Calculated properties

1. Pm-3m NbIr3(111) on R-3m Sb(0001), fit 2: r²SCAN+rVV10 work of separation 2.06 J/m^2, shortest interfacial contact distance 2.54 Å, contact potential V_c 0.955 eV